Calculated properties

- AgAuGa2O4 [P-6m2], at 600 K: r2SCAN meta-GGA a-axis lattice thermal conductivity 8.7 W/(m K), lattice thermal conductivity κ_l in the b direction 8.7 W/(m K), phonon thermal conductivity parallel to c 7.8 W/(m K)